When orthorhombic titanium germanide TiGe in No. 71 is calculated with HSE03, the density of electronic states g(E) within roughly 0.2 eV on either side of the Fermi level is 0.435 states/eV per atom.

We ran MS-PBEl on cubic Ti-Ru compound TiRu3 in No. 221 (using the TiCo3 cell parameters) and found that its density of electronic states g(E) within roughly 0.2 eV on either side of the Fermi level is 0.869 states/eV per atom and its ⟨v_F⟩ is 5.593 10⁵ m/s.

When hexagonal scandium indium silicide Sc3In4Si2 in No. 189 is calculated with HSE12s, the density of electronic states g(E) within roughly 0.2 eV on either side of the Fermi level is 0.437 states/eV per atom.

We ran GGA-PBEsol on tetragonal zirconium zinc germanide ZrZn2Ge in No. 123 and found that its density of electronic states g(E) within roughly 0.2 eV on either side of the Fermi level is 0.313 states/eV per atom, its ⟨v_F⟩ is 7.438 10⁵ m/s, its Hill shear modulus is 63.84 GPa, its polycrystalline Young's modulus (Hill) is 161.5 GPa, its single-crystal elastic constant C11 is 206.3 GPa and its single-crystal elastic constant C12 is 84.04 GPa.

When BaLaPt4 in F-43m (on the lattice of CaLaPt4) is calculated with r²SCAN, the density of electronic states g(E) within roughly 0.2 eV on either side of the Fermi level is 0.607 states/eV per atom, the orientationally averaged unscreened plasma frequency is 4.205 eV and the orientationally averaged ρλ figure of merit is 12.26 10⁻¹⁶ Ω m².

We ran HSE on hexagonal iridium silicide Ir2Si in No. 189 and found that its density of electronic states g(E) within roughly 0.2 eV on either side of the Fermi level is 0.580 states/eV per atom.

When Ta5Nb in Cmmm is calculated with rev-vdW-DF2, the density of electronic states g(E) within roughly 0.2 eV on either side of the Fermi level is 1.361 states/eV per atom.

When hexagonal ordered In0.5Ga0.5 in No. 187 is calculated with HSE03, the density of electronic states g(E) within roughly 0.2 eV on either side of the Fermi level is 0.385 states/eV per atom and the ⟨v_F⟩ is 16.10 10⁵ m/s.

We ran HSE03 on VAu4 in I4/mmm (+3% biaxial strain in the (001) plane, other dimensions held) and found that its density of electronic states g(E) within roughly 0.2 eV on either side of the Fermi level is 0.505 states/eV per atom, its elastic strain energy is 28.71 meV atom⁻¹ and its mean in-plane stress σ_∥ (positive = tensile) is 8.321 GPa.

When YZrCu2Ga2 in P-6m2 is calculated with GGA-PBEsol, the density of electronic states g(E) within roughly 0.2 eV on either side of the Fermi level is 0.761 states/eV per atom, the Hill shear modulus is 59.47 GPa, the polycrystalline Young's modulus (Hill) is 150.2 GPa, the single-crystal elastic constant C11 is 213.2 GPa, the single-crystal elastic constant C12 is 64.28 GPa and the single-crystal elastic constant C13 is 73.13 GPa.

When orthorhombic V-W-Cu compound VWCu2 in No. 65 (using the VWIr2 cell parameters) is calculated with TPSS, the density of electronic states g(E) within roughly 0.2 eV on either side of the Fermi level is 1.106 states/eV per atom and the ⟨v_F⟩ is 2.726 10⁵ m/s.

We ran GGA-PBEsol on orthorhombic tungsten boride W2B3 in No. 44 and found that its density of electronic states g(E) within roughly 0.2 eV on either side of the Fermi level is 0.262 states/eV per atom, its Hill shear modulus is 239.5 GPa, its polycrystalline Young's modulus (Hill) is 582.8 GPa, its orientationally averaged unscreened plasma frequency is 5.562 eV, its orientationally averaged ρλ figure of merit is 10.76 10⁻¹⁶ Ω m² and its Poisson's ratio (Hill) is 0.217.

We ran HSE on monoclinic Ag-Cu-Zn compound Ag2CuZn in No. 12 and found that its density of electronic states g(E) within roughly 0.2 eV on either side of the Fermi level is 0.212 states/eV per atom and its ⟨v_F⟩ is 13.68 10⁵ m/s.

When rhombohedral GeIrSi3V3 in No. 146 (using the Co3IrGeSi3 cell parameters) is calculated with GGA-PBEsol, the density of electronic states g(E) within roughly 0.2 eV on either side of the Fermi level is 0.737 states/eV per atom.

We ran HSE on LaZn2Ge2 in P-3m1 and found that its density of electronic states g(E) within roughly 0.2 eV on either side of the Fermi level is 0.397 states/eV per atom.

We ran SOGGA on hexagonal titanium telluride Ti2Te in No. 194 (using the Pt2Te cell parameters) and found that its density of electronic states g(E) within roughly 0.2 eV on either side of the Fermi level is 1.266 states/eV per atom, its electron spin polarization in an energy window around E_F is 3.03 % and its largest local spin magnetic moment μ_spin is 0.532 μ_B.

We ran HSE03 on tetragonal AsCaNPt in No. 129 and found that its density of electronic states g(E) within roughly 0.2 eV on either side of the Fermi level is 0.386 states/eV per atom.

When cubic nickel silver telluride NiAgTe in No. 216 (using the NiCuTe cell parameters) is calculated with MGGAC, the density of electronic states g(E) within roughly 0.2 eV on either side of the Fermi level is 0.485 states/eV per atom, the ⟨v_F⟩ is 6.505 10⁵ m/s and the largest local spin magnetic moment μ_spin is 0.001 μ_B.

We ran GGA-PBEsol on hexagonal Y-Hf-Al compound YHf2Al6 in No. 191 and found that its density of electronic states g(E) within roughly 0.2 eV on either side of the Fermi level is 0.339 states/eV per atom, its Hill shear modulus is 72.90 GPa, its polycrystalline Young's modulus (Hill) is 177.4 GPa, its single-crystal elastic constant C11 is 200.0 GPa, its single-crystal elastic constant C12 is 52.82 GPa and its single-crystal elastic constant C13 is 68.52 GPa.

When tetragonal CNNbZr in No. 123 is calculated with r²SCAN, the density of electronic states g(E) within roughly 0.2 eV on either side of the Fermi level is 0.363 states/eV per atom, the ⟨v_F⟩ is 7.820 10⁵ m/s, the Hill shear modulus is 180.2 GPa, the polycrystalline Young's modulus (Hill) is 445.7 GPa, the single-crystal elastic constant C11 is 533.9 GPa and the single-crystal elastic constant C12 is 219.2 GPa.

When orthorhombic Mg-Pd compound MgPd5 in No. 65 (+1.2% isotropic strain within the (001) plane) is calculated with HISS, the density of electronic states g(E) within roughly 0.2 eV on either side of the Fermi level is 0.533 states/eV per atom, the elastic strain energy is 1.355 meV atom⁻¹ and the mean in-plane stress σ_∥ (positive = tensile) is 0.961 GPa.

We ran r²SCAN on tetragonal C2Hf2NTa in No. 107 and found that its density of electronic states g(E) within roughly 0.2 eV on either side of the Fermi level is 0.250 states/eV per atom, its orientationally averaged unscreened plasma frequency is 6.287 eV, its free-carrier plasma energy in the ab plane is 7.059 eV, its unscreened plasma frequency along c is 4.350 eV, its orientationally averaged ρλ figure of merit is 10.81 10⁻¹⁶ Ω m² and its ab-plane ρ × λ is 8.875 10⁻¹⁶ Ω m².

We ran GGA-PBEsol on cubic Ir-Pt compound IrPt7 in No. 225 and found that its density of electronic states g(E) within roughly 0.2 eV on either side of the Fermi level is 1.691 states/eV per atom.

We ran GGA-PBEsol on tetragonal copper indium telluride Cu5InTe in No. 123 and found that its density of electronic states g(E) within roughly 0.2 eV on either side of the Fermi level is 0.289 states/eV per atom, its Hill shear modulus is 33.80 GPa, its polycrystalline Young's modulus (Hill) is 91.73 GPa, its single-crystal elastic constant C11 is 128.1 GPa, its single-crystal elastic constant C12 is 89.96 GPa and its single-crystal elastic constant C13 is 93.54 GPa.

We ran HSE on ZrTi2O in Cmmm and found that its density of electronic states g(E) within roughly 0.2 eV on either side of the Fermi level is 0.418 states/eV per atom and its ⟨v_F⟩ is 3.920 10⁵ m/s.

When tetragonal Mo-Ni-Zn compound MoNi3Zn2 in No. 123 is calculated with LDA (VWN), the density of electronic states g(E) within roughly 0.2 eV on either side of the Fermi level is 0.603 states/eV per atom.

We ran GGA-PBEsol on NiAuIn4 in P4/mmm and found that its density of electronic states g(E) within roughly 0.2 eV on either side of the Fermi level is 0.372 states/eV per atom, its orientationally averaged unscreened plasma frequency is 7.053 eV, its free-carrier plasma energy in the ab plane is 7.231 eV, its unscreened plasma frequency along c is 6.683 eV, its orientationally averaged ρλ figure of merit is 10.73 10⁻¹⁶ Ω m² and its ab-plane ρ × λ is 10.29 10⁻¹⁶ Ω m².

When orthorhombic ordered Ti3Te0.5Se1.5 in No. 38 is calculated with MGGAC, the density of electronic states g(E) within roughly 0.2 eV on either side of the Fermi level is 0.422 states/eV per atom.

When tetragonal ordered CdS0.5Se0.5 in No. 141 (+1.5% (001) biaxial strain, out-of-plane dimension fixed) is calculated with GGA-PBEsol, the density of electronic states g(E) within roughly 0.2 eV on either side of the Fermi level is 0.241 states/eV per atom, the elastic strain energy is 5.014 meV atom⁻¹ and the mean in-plane stress σ_∥ (positive = tensile) is 2.433 GPa.

When WMoSiGe3 in Cm (+1% uniaxial strain along [100]) is calculated with GGA-PBEsol, the density of electronic states g(E) within roughly 0.2 eV on either side of the Fermi level is 0.221 states/eV per atom, the elastic strain energy is 1.736 meV atom⁻¹ and the axial stress under uniaxial loading (tensile positive) is 3.643 GPa.

When orthorhombic As2SSc3 in No. 71 is calculated with SOGGA11, the density of electronic states g(E) within roughly 0.2 eV on either side of the Fermi level is 0.308 states/eV per atom.

When orthorhombic B2Ru ([001]–[100] shear strain: +2.25%) is calculated with WC, the density of electronic states g(E) within roughly 0.2 eV on either side of the Fermi level is 0.210 states/eV per atom.